Within GW (G0W0@r²SCAN), Na$_{2}$MgC$_{4}$ in P$\bar{4}$m2, no. 115 (start: r²SCAN) is found to have a calculated band gap of 6.98 eV. LiZn$_{2}$InSe$_{4}$ in P$\bar{4}$2m, no. 111 was studied in evGW0, where its calculated band gap equals 2.51 eV. Within DFT-HSE06, Au$_{2}$HgP$_{2}$ in Cmcm, no. 63 is found to have a calculated band gap of 0.00 eV. Within r²SCAN+rVV10, RbLiHgCl4 in I-4 is found to have a calculated band gap of 3.56 eV. Lu$_{2}$HfH$_{2}$O$_{4}$ in P$\bar{3}$m1, no. 164 was studied in DFT-HSE06, where its calculated band gap equals 3.85 eV. Li$_{2}$NiGa$_{4}$ in P4/mmm, no. 123 was studied in DFT-r2SCAN, where its calculated band gap equals 0.00 eV. PbSe in I2$_{1}$3, no. 199 was studied in DFT-PBE, where its calculated band gap equals 0.06 eV. In experiments on PbSe (Fm-3m), the band gap is 0.28 eV (300 K). Rb$_{3}$Cr$_{2}$H$_{9}$ in R3m, no. 160 was studied in r²SCAN+rVV10, where its calculated band gap equals 3.05 eV.